{"formula": "ZrN", "sg": "P63/mmc", "xc": "MACE-MPA-0 (machine-learned potential)", "remark": "without LO-TO splitting", "highest zone-center phonon [cm-1]": 375}